Relaxed structures from a DFT study of these cases:
- an N vacancy with added H near the interface of Si3N4 on the polar faces of GaN
- an N vacancy near the interface of Si3N4 on the polar faces of GaN

They can include metastable forms and reference structures, such as a clean host or a free molecule. Learned potentials proposed many of the starting structures, and made any amorphous part.

A periodic cell (Ga75H22N145Si50, charge -1, net moment 1 μB), relaxed in HSE06:
292
Lattice="11.4786 0 0 -0.4415 11.4701 0 -0.2932 -0.2245 23.9293" pbc="T T T"
H 7.264 10.275 0.019
N 10.162 1.218 0.441
N 0.028 6.62 0.536
N 9.181 4.394 0.678
N 6.993 1.946 0.805
N 3.835 2.701 0.833
N 0.761 3.555 0.828
N 6.13 4.967 0.761
N 2.166 8.844 0.841
N 10.539 9.623 0.793
N 4.303 11.073 0.774
N 1.685 0.416 0.854
N 3.053 5.765 0.875
N 8.305 7.345 0.925
N 5.265 8.066 0.897
N 7.421 10.385 1.008
Ga 8.738 2.483 1.25
Ga 9.232 10.956 1.33
Ga 0.405 1.668 1.359
Ga 5.691 3.155 1.403
Ga 10.951 4.863 1.412
Ga 4.75 6.25 1.419
Ga 1.778 7.016 1.372
Ga 10.134 7.827 1.357
Ga 0.84 10.168 1.404
Ga 6.533 0.251 1.451
Ga 3.374 0.887 1.454
Ga 2.582 4.072 1.466
Ga 7.845 5.549 1.457
Ga 3.918 9.323 1.5
Ga 6.999 8.599 1.566
N 0.356 1.724 3.334
N 8.8 2.479 3.259
N 10.971 4.817 3.329
N 10.105 7.827 3.313
N 9.22 10.913 3.307
N 6.537 0.168 3.402
N 3.475 0.926 3.401
N 5.653 3.236 3.358
N 2.57 3.984 3.404
N 7.875 5.528 3.373
N 4.813 6.303 3.384
N 1.688 7.073 3.354
N 3.913 9.343 3.417
N 0.813 10.103 3.372
N 7.005 8.591 3.464
Ga 1.682 0.432 3.994
Ga 10.094 1.214 3.996
Ga 7.013 1.972 3.955
Ga 3.9 2.714 4.027
Ga 0.803 3.492 4
Ga 9.216 4.243 3.971
Ga 6.096 5.007 4.01
Ga 3.022 5.79 3.988
Ga -0.056 6.585 4.029
Ga 8.352 7.314 4.025
Ga 2.124 8.842 4.033
Ga 10.53 9.621 3.997
Ga 7.457 10.398 4.03
Ga 5.238 8.065 4.076
Ga 4.346 11.137 4.062
N 7.009 1.955 5.92
N 0.812 3.488 5.95
N 9.227 4.237 5.907
N 6.1 5.002 5.938
N 3.019 5.787 5.947
N 1.687 0.431 5.961
N 10.097 1.191 5.953
N 3.897 2.717 5.97
N -0.071 6.566 5.97
N 8.344 7.308 5.953
N 5.244 8.074 6.008
N 2.136 8.854 5.976
N 10.526 9.611 5.953
N 7.457 10.37 5.981
N 4.345 11.135 6
Ga 7.881 5.508 6.536
Ga 6.565 0.176 6.607
Ga 3.447 0.941 6.625
Ga 0.381 1.709 6.628
Ga 8.765 2.463 6.579
Ga 5.673 3.214 6.583
Ga 2.579 4.004 6.602
Ga 10.981 4.769 6.591
Ga 4.786 6.276 6.604
Ga 1.708 7.066 6.607
Ga 7.03 8.571 6.643
Ga 3.903 9.345 6.627
Ga 0.808 10.124 6.634
Ga 9.219 10.881 6.629
Ga 10.08 7.843 6.653
N 7.86 5.45 8.425
N 8.763 2.449 8.522
N 5.656 3.189 8.524
N 10.999 4.777 8.535
N 4.789 6.268 8.543
N 1.717 7.074 8.544
N 6.555 0.156 8.56
N 3.447 0.943 8.574
N 0.393 1.712 8.595
N 2.581 4.004 8.556
N 10.067 7.866 8.603
N 7.043 8.549 8.595
N 3.904 9.333 8.561
N 0.819 10.128 8.599
N 9.222 10.88 8.584
Ga 9.208 4.258 9.104
Ga 6.121 4.972 9.138
Ga 10.09 1.201 9.199
Ga 6.995 1.949 9.18
Ga 3.896 2.729 9.215
Ga 0.835 3.504 9.24
Ga 3.019 5.788 9.208
Ga -0.064 6.595 9.158
Ga 5.254 8.053 9.168
Ga 2.141 8.843 9.235
Ga 7.452 10.352 9.21
Ga 4.324 11.121 9.181
Ga 1.71 0.427 9.288
Ga 10.546 9.646 9.309
Ga 8.312 7.158 9.357
N 9.219 4.314 11.019
N 10.066 1.248 11.134
N 6.988 1.966 11.145
N 6.119 4.949 11.079
N -0.006 6.649 11.074
N 5.208 8.056 11.099
N 4.278 11.101 11.119
N 3.898 2.76 11.169
N 0.835 3.539 11.232
N 3.031 5.802 11.152
N 2.148 8.847 11.194
N 7.413 10.436 11.164
N 1.747 0.467 11.267
N 10.644 9.841 11.338
Ga 7.891 5.777 11.461
H 8.629 8.294 11.521
Ga 10.956 4.887 11.624
Ga 6.475 0.175 11.715
Ga 8.769 2.573 11.677
Ga 4.836 6.24 11.704
Ga 6.977 8.595 11.734
Ga 0.352 1.726 11.838
Ga 5.672 3.224 11.763
Ga 1.718 7.053 11.833
Ga 10.218 7.992 11.773
Ga 3.925 9.294 11.761
Ga 3.51 0.985 11.857
Ga 2.61 4.058 11.915
Ga 9.132 11.002 11.853
Ga 0.972 10.157 12.018
H 0.209 1.541 13.385
N 8.145 5.87 13.447
H 3.799 1.142 13.456
N 8.92 2.98 13.529
N 6.096 0.006 13.55
N 10.812 5.223 13.561
N 5.034 6.096 13.612
N 6.968 8.33 13.646
N 10.058 7.878 13.676
N 2.95 4.282 13.802
N 1.425 7.14 13.758
N 4.06 8.682 13.765
N 9.011 0.024 13.937
N 5.569 3.133 13.871
H -0.014 4.551 13.982
Si 9.142 4.629 13.98
N 1.585 9.837 13.979
H 6.542 3.376 14.085
Si 8.428 7.467 14.1
H 4.279 9.616 14.141
Si 5.495 7.607 14.207
Si -0.196 6.846 14.272
H 0.44 2.681 14.442
Si 4.555 4.646 14.356
Si 2.392 8.355 14.494
H 9.313 11.006 14.482
Si 5.579 1.337 14.564
Si 6.951 11.189 14.619
Si 8.814 1.743 14.691
N 0.544 3.416 15.145
N 7.239 1.387 15.277
Si 2.17 3.915 15.267
Si 0.89 10.615 15.259
N 1.51 0.823 15.515
N 9.187 4.391 15.663
N 10.665 10.67 15.677
N 8.468 7.849 15.841
N 4.646 0.465 15.905
N 10.078 1.869 15.894
N 3.357 2.744 15.852
N 5.683 7.644 15.922
N 6.584 10.183 15.931
N -0.382 6.785 16.021
Si 10.578 3.501 16.123
N 4.697 4.83 16.094
N 2.797 8.049 16.19
Si -0.118 0.833 16.273
Si 3.015 1.182 16.281
H 9.029 5.172 16.284
N 1.943 5.248 16.414
Si 7.036 8.587 16.42
Si 9.804 7.585 16.884
Si 4.371 7.934 16.915
N 1.279 10.045 16.903
Si 5.266 10.87 16.914
Si 4.527 3.338 16.981
H 6.394 2.037 17.051
Si 3.441 5.391 17.207
Si 0.484 5.748 17.153
Si -0.377 10.217 17.293
N 4.24 9.585 17.534
N 11.026 4.221 17.587
Si 2.502 9.173 17.596
N 5.68 2.349 17.715
H 6.799 6.06 17.837
N 2.589 1.354 17.93
N 10.3 8.921 17.928
N -0.163 0.333 17.997
N 9.392 6.443 18.085
N 4.057 6.695 18.108
N 7.084 8.768 18.143
N 6.844 0.122 18.174
N 3.5 4.001 18.209
H 2.039 0.614 18.337
N 0.597 6.741 18.59
H 8.733 2.138 18.656
Si 7.923 5.998 18.786
Si 2.673 2.727 18.939
Si 7.365 10.359 18.868
Si 10.044 3.89 19.032
Si 5.902 1.276 19.147
N 9.63 2.21 19.126
N 8.342 4.431 19.326
N 2.103 8.843 19.332
Si 10.354 0.69 19.417
Si 10.558 6.511 19.369
N 8.973 10.672 19.495
Si 10.105 9.296 19.628
Si 6.499 8.125 19.706
Si 4.269 6.276 19.822
Si 1.596 7.262 19.934
N 4.978 -0.066 19.952
N 1.293 3.027 19.959
N 3.804 2.292 20.131
N 10.919 4.97 20.064
N 5.42 4.903 20.182
N 7.493 6.859 20.242
N 2.557 5.858 20.271
N 9.893 7.774 20.314
N 4.894 7.924 20.266
N 6.636 9.752 20.308
N 6.391 2.482 20.357
Si 7.102 4.05 20.43
N 2.137 0.314 20.502
Si 1.113 4.653 20.604
N -0.03 9.888 20.58
Si 1.715 10.059 20.571
Si 3.77 0.727 20.799
Si 4.891 3.361 20.757
Si 4.781 9.739 20.793
Si 1.128 1.598 21.045
N 10.986 0.933 21.132
H -0.388 10.702 21.093
N 0.689 7.357 21.549
Si 8.687 7.369 21.462
H 0.141 8.215 21.498
N 3.139 9.883 21.662
Si 7.258 10.087 21.907
N 8.367 0.272 22.15
N 7.361 4.297 22.169
N 0.762 4.821 22.313
N 8.194 8.737 22.315
N 4.516 3.623 22.416
N 9.539 6.02 22.355
N 5.529 10.142 22.392
H 7.569 0.81 22.503
N 4.07 0.927 22.475
Si 9.806 1.247 22.505
N 1.673 2.296 22.53
N 10.118 3.022 22.523
H 5.486 6.107 22.567
Si -0.174 6.228 22.642
Si 8.966 4.387 22.834
Si 5.784 4.709 22.941
Si 3.424 2.395 23.043
Si 0.375 3.343 23.037
Si 4.051 10.817 22.953
H 10.177 9.386 23.704
H 7.963 7.277 23.846
H 5.012 7.896 23.81
H 1.927 8.623 23.751

A periodic cell (Ga75H22N145Si50, charge -2), relaxed in HSE06:
292
Lattice="11.4786 0 0 -0.4415 11.4701 0 -0.2932 -0.2245 23.9293" pbc="T T T"
H 7.234 10.291 0.012
N 10.165 1.215 0.438
N 0.031 6.609 0.533
N 9.184 4.386 0.672
N 1.69 0.41 0.836
N 6.995 1.943 0.804
N 3.841 2.693 0.838
N 0.767 3.545 0.827
N 6.135 4.958 0.762
N 2.172 8.837 0.82
N 10.539 9.616 0.776
N 4.304 11.071 0.776
N 3.065 5.75 0.863
N 8.303 7.335 0.913
N 5.261 8.055 0.885
N 7.416 10.385 0.997
Ga 8.739 2.477 1.257
Ga 10.134 7.819 1.341
Ga 9.231 10.95 1.316
Ga 0.409 1.655 1.357
Ga 5.694 3.15 1.415
Ga 10.95 4.845 1.406
Ga 4.756 6.238 1.422
Ga 1.792 7.007 1.352
Ga 0.844 10.161 1.385
Ga 6.531 0.251 1.456
Ga 3.373 0.88 1.458
Ga 2.586 4.062 1.468
Ga 7.847 5.537 1.451
Ga 6.996 8.595 1.543
Ga 3.919 9.317 1.493
N 0.358 1.702 3.327
N 8.798 2.473 3.263
N 10.968 4.784 3.315
N 1.709 7.06 3.325
N 10.109 7.808 3.291
N 0.818 10.09 3.348
N 9.218 10.907 3.287
N 6.533 0.167 3.399
N 3.472 0.916 3.403
N 5.655 3.229 3.369
N 2.574 3.968 3.4
N 7.875 5.51 3.359
N 4.825 6.287 3.383
N 6.999 8.586 3.438
N 3.916 9.334 3.407
Ga 1.681 0.412 4.003
Ga 10.093 1.205 3.996
Ga 7.014 1.965 3.971
Ga 3.902 2.7 4.04
Ga 0.808 3.467 3.999
Ga 9.21 4.237 3.985
Ga 6.11 4.997 4.034
Ga 3.033 5.772 3.983
Ga -0.034 6.552 3.976
Ga 8.339 7.298 3.989
Ga 2.125 8.831 4.02
Ga 10.532 9.613 3.968
Ga 7.453 10.39 4.014
Ga 5.238 8.054 4.071
Ga 4.344 11.127 4.065
N 10.092 1.185 5.946
N 7.009 1.949 5.929
N 0.82 3.446 5.94
N 9.212 4.238 5.923
N 3.04 5.756 5.931
N -0.026 6.501 5.888
N 8.319 7.293 5.899
N 10.523 9.592 5.91
N 1.682 0.401 5.967
N 3.903 2.697 5.982
N 6.126 4.992 5.966
N 5.242 8.06 5.998
N 2.136 8.839 5.957
N 7.447 10.367 5.954
N 4.342 11.123 5.997
Ga 10.103 7.767 6.494
Ga 6.561 0.17 6.614
Ga 3.439 0.918 6.642
Ga 0.376 1.678 6.649
Ga 8.764 2.457 6.602
Ga 5.676 3.206 6.609
Ga 2.577 3.982 6.613
Ga 10.989 4.729 6.577
Ga 7.895 5.531 6.602
Ga 4.793 6.26 6.612
Ga 1.727 7.04 6.575
Ga 7.033 8.572 6.617
Ga 3.902 9.332 6.625
Ga 0.795 10.088 6.641
Ga 9.211 10.867 6.606
N 10.125 7.683 8.35
N 8.755 2.457 8.542
N 5.66 3.203 8.549
N 11.004 4.69 8.501
N 7.893 5.553 8.528
N 4.8 6.252 8.543
N 1.764 7.047 8.49
N 9.208 10.858 8.543
N 6.541 0.168 8.559
N 3.424 0.912 8.588
N 0.381 1.659 8.611
N 2.573 3.976 8.561
N 7.039 8.583 8.56
N 3.908 9.325 8.552
N 0.768 10.059 8.616
Ga 9.214 4.277 9.133
Ga -0.005 6.505 9.098
Ga 10.441 9.444 9.148
Ga 10.07 1.164 9.226
Ga 6.99 1.949 9.205
Ga 3.887 2.708 9.225
Ga 6.147 4.992 9.174
Ga 3.023 5.763 9.217
Ga 5.26 8.042 9.151
Ga 2.142 8.806 9.239
Ga 7.447 10.375 9.228
Ga 4.319 11.107 9.196
Ga 1.677 0.359 9.319
Ga 0.828 3.452 9.269
Ga 8.421 7.381 9.324
N 9.636 8.625 10.681
H 10.222 7.772 10.793
N 0.079 6.502 10.955
N 9.186 4.388 11.054
N 6.142 4.951 11.111
N 5.295 8.011 11.075
N 4.254 11.084 11.135
N 10.001 1.258 11.153
N 6.976 1.951 11.169
N 3.886 2.734 11.177
N 3.043 5.771 11.154
N 2.261 8.792 11.171
N 7.324 10.387 11.159
N 1.718 0.384 11.289
N 0.817 3.457 11.257
Ga 10.977 4.889 11.625
Ga 7.865 5.79 11.614
Ga 7.114 8.492 11.635
Ga 6.433 0.149 11.747
Ga 8.748 2.617 11.708
Ga 4.82 6.227 11.7
Ga 4.003 9.244 11.744
Ga 5.656 3.216 11.769
Ga 1.662 7.047 11.788
Ga 3.471 0.955 11.854
Ga 0.316 1.643 11.867
Ga 2.583 4.04 11.91
Ga 1.063 10.02 12.141
Ga 8.942 11.101 12.085
Ga 10.337 9.288 12.413
H 0.172 1.513 13.419
H 3.816 1.187 13.479
N 6.061 0.068 13.594
N 8.885 3.01 13.572
N 10.815 5.241 13.576
N 8.133 5.858 13.574
N 5.045 6.099 13.608
N 7.025 8.304 13.566
N 1.435 7.187 13.747
N 10.041 7.901 13.684
N 2.94 4.289 13.806
N 4.126 8.661 13.754
N 5.536 3.167 13.853
H -0.002 4.584 14.001
Si 9.164 4.637 14.037
N 8.896 0.182 14.101
H 6.51 3.389 14.079
Si 8.449 7.476 14.124
H 4.324 9.604 14.116
N 1.809 9.888 14.107
Si -0.19 6.885 14.229
Si 5.548 7.607 14.174
Si 4.546 4.663 14.349
H 0.435 2.683 14.448
Si 2.459 8.346 14.512
H 9.23 11.118 14.513
Si 5.469 1.388 14.572
Si 6.872 11.306 14.714
Si 8.729 1.838 14.801
N 0.551 3.409 15.16
Si 2.174 3.916 15.27
Si 0.957 10.617 15.301
N 7.12 1.496 15.364
N 1.504 0.834 15.545
N 9.211 4.376 15.717
N 10.706 10.645 15.684
N 4.606 0.46 15.949
N 3.369 2.742 15.859
N 5.718 7.66 15.903
N 8.471 7.89 15.86
N 10.063 1.882 15.956
N -0.377 6.799 16.01
N 6.552 10.209 15.955
N 4.694 4.836 16.094
Si 10.609 3.495 16.16
N 2.832 8.016 16.214
Si -0.132 0.818 16.268
Si 3 1.189 16.315
H 9.053 5.157 16.336
N 1.947 5.251 16.418
Si 7.043 8.619 16.431
Si 9.816 7.601 16.879
Si 4.408 7.926 16.914
Si 5.236 10.875 16.941
H 6.363 2.034 17.044
Si 4.528 3.348 16.992
N 1.311 10.054 16.958
Si 0.49 5.767 17.146
Si 3.445 5.404 17.206
Si -0.35 10.213 17.308
N 11.057 4.233 17.613
Si 2.527 9.149 17.615
N 4.257 9.566 17.564
N 5.672 2.355 17.736
H 6.811 6.061 17.838
N 10.315 8.923 17.942
N -0.164 0.327 18.004
N 2.566 1.377 17.956
N 9.402 6.452 18.084
N 4.093 6.69 18.117
N 6.845 0.129 18.192
N 3.498 4.016 18.218
N 7.087 8.779 18.155
H 1.983 0.652 18.343
H 8.76 2.148 18.645
N 0.609 6.749 18.595
Si 7.935 6.004 18.785
Si 7.366 10.367 18.881
Si 2.671 2.747 18.952
Si 10.062 3.898 19.045
N 9.642 2.217 19.143
Si 5.909 1.284 19.154
N 8.353 4.438 19.333
Si 10.36 0.69 19.42
Si 10.568 6.521 19.366
N 2.123 8.833 19.355
N 8.975 10.675 19.51
Si 10.112 9.3 19.634
Si 6.504 8.129 19.712
Si 4.281 6.276 19.828
Si 1.605 7.26 19.946
N 4.978 -0.06 19.96
N 1.291 3.034 19.974
N 3.799 2.304 20.147
N 10.925 4.986 20.078
N 5.429 4.904 20.193
N 7.5 6.863 20.242
N 2.567 5.859 20.281
N 9.9 7.777 20.32
N 4.902 7.924 20.282
N 6.637 9.755 20.318
N 6.395 2.485 20.369
Si 7.108 4.054 20.431
N 2.142 0.313 20.514
Si 1.118 4.659 20.612
N -0.022 9.887 20.59
Si 1.724 10.056 20.579
Si 3.772 0.735 20.802
Si 4.897 3.363 20.766
Si 4.785 9.741 20.801
N 10.993 0.931 21.139
Si 1.133 1.598 21.052
H -0.377 10.703 21.101
Si 8.693 7.37 21.462
H 0.149 8.215 21.506
N 0.695 7.356 21.56
N 3.145 9.88 21.674
Si 7.264 10.088 21.912
N 8.371 0.274 22.154
N 7.367 4.297 22.171
N 0.769 4.821 22.321
N 8.199 8.737 22.317
N 4.522 3.624 22.424
N 9.541 6.019 22.358
N 5.535 10.145 22.401
H 7.574 0.809 22.512
N 4.078 0.929 22.478
Si 9.811 1.247 22.505
N 1.681 2.296 22.535
N 10.126 3.022 22.52
H 5.496 6.105 22.574
Si -0.172 6.224 22.643
Si 8.971 4.385 22.833
Si 5.791 4.706 22.945
Si 3.43 2.393 23.048
Si 0.383 3.341 23.039
Si 4.055 10.819 22.958
H 1.939 8.62 23.73
H 10.173 9.379 23.687
H 7.961 7.26 23.834
H 4.998 7.877 23.797

A periodic cell (Ga75H21N145Si50, charge -3), relaxed in r2SCAN:
291
Lattice="11.4786 0 0 -0.4415 11.4701 0 -0.2932 -0.2245 23.9293" pbc="T T T"
H 7.233 10.291 0.008
N 10.164 1.216 0.436
N 0.035 6.611 0.539
N 9.183 4.387 0.675
N 1.688 0.409 0.814
N 6.992 1.944 0.778
N 3.84 2.694 0.84
N 0.767 3.545 0.83
N 6.134 4.959 0.765
N 3.064 5.751 0.841
N 2.17 8.837 0.816
N 10.539 9.616 0.769
N 4.3 11.074 0.778
N 8.301 7.334 0.91
N 5.258 8.057 0.878
N 7.415 10.387 0.995
Ga 8.734 2.477 1.257
Ga 10.133 7.82 1.343
Ga 9.231 10.951 1.317
Ga 0.409 1.653 1.361
Ga 5.695 3.147 1.417
Ga 10.95 4.847 1.415
Ga 4.752 6.24 1.422
Ga 1.794 7.007 1.359
Ga 0.843 10.162 1.384
Ga 6.529 0.255 1.454
Ga 3.365 0.88 1.463
Ga 2.587 4.068 1.471
Ga 7.847 5.538 1.459
Ga 6.994 8.595 1.543
Ga 3.916 9.318 1.495
N 0.358 1.702 3.327
N 8.793 2.472 3.256
N 10.968 4.787 3.319
N 1.708 7.062 3.328
N 10.107 7.81 3.289
N 0.815 10.091 3.344
N 9.215 10.907 3.283
N 6.528 0.168 3.393
N 3.463 0.915 3.404
N 5.651 3.227 3.365
N 2.571 3.972 3.4
N 7.873 5.511 3.362
N 4.82 6.287 3.377
N 6.996 8.584 3.434
N 3.909 9.334 3.406
Ga 1.674 0.408 4.021
Ga 10.09 1.205 3.998
Ga 7.011 1.964 3.979
Ga 3.898 2.7 4.046
Ga 0.806 3.468 4.009
Ga 9.21 4.235 3.989
Ga 6.105 4.997 4.034
Ga 3.03 5.775 3.997
Ga -0.038 6.556 3.988
Ga 8.34 7.301 4.001
Ga 2.119 8.834 4.034
Ga 10.53 9.614 3.976
Ga 7.449 10.39 4.017
Ga 5.234 8.055 4.074
Ga 4.34 11.127 4.07
N 10.089 1.187 5.941
N 7.004 1.949 5.928
N 0.817 3.45 5.946
N 9.216 4.233 5.918
N 3.035 5.758 5.938
N -0.032 6.506 5.896
N 8.326 7.294 5.907
N 10.514 9.597 5.91
N 7.44 10.368 5.948
N 1.671 0.394 5.979
N 3.896 2.695 5.982
N 6.119 4.991 5.958
N 5.236 8.062 5.992
N 2.123 8.843 5.969
N 4.335 11.124 5.996
Ga 10.107 7.78 6.53
Ga 6.556 0.167 6.624
Ga 8.761 2.456 6.608
Ga 5.671 3.206 6.615
Ga 2.574 3.983 6.625
Ga 10.987 4.737 6.596
Ga 7.894 5.524 6.596
Ga 4.793 6.264 6.62
Ga 1.719 7.041 6.596
Ga 7.03 8.571 6.633
Ga 3.896 9.332 6.636
Ga 9.202 10.869 6.615
Ga 3.43 0.915 6.652
Ga 0.37 1.681 6.66
Ga 0.771 10.083 6.684
N 10.143 7.703 8.383
N 8.75 2.451 8.541
N 5.648 3.197 8.548
N 11.005 4.707 8.515
N 7.892 5.515 8.503
N 4.805 6.255 8.544
N 1.763 7.045 8.503
N 9.187 10.876 8.536
N 6.529 0.169 8.558
N 3.405 0.909 8.593
N 0.376 1.667 8.616
N 2.572 3.978 8.568
N 7.042 8.569 8.552
N 3.901 9.326 8.557
N 0.723 10.045 8.658
Ga 9.217 4.264 9.144
Ga 10.063 1.164 9.234
Ga 6.985 1.947 9.211
Ga 3.879 2.702 9.233
Ga 6.149 4.987 9.177
Ga 3.031 5.768 9.223
Ga -0.015 6.535 9.153
Ga 5.278 8.05 9.158
Ga 2.133 8.806 9.25
Ga 4.311 11.11 9.202
Ga 1.654 0.348 9.33
Ga 0.824 3.461 9.28
Ga 10.322 9.426 9.265
Ga 7.443 10.365 9.256
Ga 8.442 7.302 9.366
N 9.155 8.569 10.676
N 0.11 6.51 10.995
N 9.205 4.36 11.058
N 6.141 4.948 11.106
N 5.372 8.046 11.079
N 4.238 11.107 11.138
N 10.015 1.254 11.156
N 6.968 1.992 11.17
N 3.873 2.722 11.184
N 3.087 5.772 11.156
N 2.306 8.778 11.174
N 7.291 10.516 11.172
N 1.693 0.364 11.307
N 0.829 3.459 11.267
Ga 10.979 4.898 11.628
Ga 7.89 5.817 11.578
Ga 7.256 8.595 11.597
Ga 8.753 2.605 11.712
Ga 4.87 6.26 11.687
Ga 4.048 9.256 11.734
Ga 6.409 0.211 11.753
Ga 5.644 3.236 11.766
Ga 1.705 7.03 11.791
Ga 3.445 0.948 11.867
Ga 0.311 1.649 11.877
Ga 2.594 4.048 11.909
Ga 1.021 9.969 12.064
Ga 9.001 11.045 12.055
Ga 10.318 9.057 12.162
H 0.17 1.528 13.427
H 3.817 1.197 13.49
N 6.039 0.061 13.597
N 8.892 3.001 13.58
N 10.815 5.233 13.581
N 8.128 5.857 13.58
N 5.051 6.128 13.604
N 7.053 8.338 13.556
N 1.459 7.158 13.749
N 10.062 7.899 13.671
N 2.953 4.295 13.806
N 4.133 8.686 13.753
N 5.544 3.183 13.851
H 0.003 4.571 13.991
Si 9.156 4.634 14.039
N 8.903 0.157 14.095
H 6.524 3.4 14.064
Si 8.462 7.48 14.105
H 4.325 9.637 14.106
N 1.744 9.861 14.061
Si -0.177 6.877 14.217
Si 5.573 7.639 14.152
Si 4.564 4.687 14.336
H 0.435 2.682 14.439
Si 2.459 8.345 14.49
H 9.228 11.079 14.509
Si 5.462 1.388 14.567
Si 6.872 11.291 14.693
Si 8.734 1.813 14.791
N 0.557 3.401 15.163
Si 2.18 3.912 15.261
Si 0.937 10.608 15.276
N 7.123 1.486 15.355
N 1.504 0.825 15.534
N 9.213 4.381 15.725
N 10.694 10.643 15.689
N 3.372 2.735 15.862
N 5.73 7.665 15.893
N 8.489 7.898 15.854
N 4.601 0.448 15.958
N 10.059 1.878 15.961
N -0.362 6.803 16.009
N 6.555 10.209 15.952
N 4.709 4.838 16.089
Si 10.608 3.493 16.159
N 2.839 8.026 16.199
Si -0.133 0.818 16.264
Si 2.997 1.18 16.311
H 9.068 5.176 16.331
N 1.96 5.251 16.412
Si 7.058 8.62 16.422
Si 9.827 7.604 16.872
Si 4.416 7.926 16.899
N 1.315 10.051 16.943
Si 5.239 10.869 16.935
H 6.382 2.042 17.036
Si 4.542 3.348 16.982
Si 0.505 5.768 17.139
Si 3.459 5.403 17.198
Si -0.343 10.213 17.305
N 11.068 4.226 17.614
Si 2.532 9.152 17.605
N 4.267 9.562 17.573
N 5.692 2.364 17.733
H 6.817 6.055 17.828
N 10.327 8.924 17.949
N -0.155 0.328 18.009
N 2.564 1.372 17.956
N 9.406 6.457 18.081
N 4.099 6.692 18.11
N 6.865 0.129 18.191
N 3.505 4.014 18.21
N 7.101 8.777 18.152
H 1.973 0.653 18.342
H 8.78 2.138 18.596
N 0.617 6.745 18.599
Si 7.938 6.002 18.776
Si 2.669 2.75 18.943
Si 7.379 10.364 18.881
Si 10.065 3.892 19.041
Si 5.932 1.282 19.147
N 9.636 2.211 19.143
N 8.354 4.435 19.326
Si 10.362 0.688 19.418
Si 10.572 6.518 19.362
N 2.122 8.838 19.354
N 8.984 10.671 19.519
Si 10.122 9.297 19.641
Si 6.51 8.13 19.707
Si 4.287 6.277 19.823
Si 1.612 7.263 19.949
N 4.981 -0.054 19.956
N 1.287 3.031 19.969
N 3.791 2.317 20.149
N 10.922 4.983 20.078
N 5.434 4.904 20.181
N 7.505 6.863 20.239
N 2.574 5.859 20.284
N 9.911 7.772 20.323
N 4.908 7.922 20.283
N 6.642 9.756 20.318
N 6.398 2.48 20.373
Si 7.115 4.047 20.428
N 2.147 0.313 20.519
Si 1.117 4.654 20.612
N -0.019 9.884 20.609
Si 1.727 10.057 20.586
Si 3.778 0.748 20.795
Si 4.897 3.369 20.762
Si 4.787 9.739 20.8
N 10.993 0.932 21.139
Si 1.134 1.595 21.053
H -0.377 10.701 21.119
Si 8.699 7.37 21.463
H 0.17 8.226 21.534
N 0.71 7.362 21.577
N 3.145 9.868 21.682
Si 7.264 10.092 21.914
N 8.366 0.282 22.148
N 7.369 4.299 22.17
N 0.772 4.821 22.322
N 8.208 8.742 22.315
N 4.523 3.63 22.423
N 9.546 6.021 22.361
N 5.536 10.147 22.404
H 7.573 0.811 22.533
N 4.084 0.932 22.474
Si 9.809 1.25 22.502
N 1.683 2.296 22.535
N 10.127 3.026 22.517
H 5.504 6.109 22.575
Si -0.163 6.229 22.653
Si 8.972 4.387 22.835
Si 0.386 3.342 23.042
Si 5.793 4.71 22.95
Si 4.053 10.819 22.961
Si 3.433 2.395 23.05
H 1.938 8.615 23.724
H 10.172 9.379 23.677
H 7.955 7.252 23.828
H 4.992 7.881 23.788
